formula  system  theory  remark  energy of the separated products relative to the separated reactants [eV]  reaction energy of the product desorption step [eV]
amorphous form of AlOF  ligand transfer F* + HCOOH → HCOO* + HF, which hands HCOO to a top Al atom (originally bonded to 4 F and 2 O), cell area 1.39 nm²  RPBE//r²SCAN+rVV10  not checked against measurements; one site of one small amorphous model; other bonds change too; the product has a lower form; the starting site has a lower form  1.54  0.99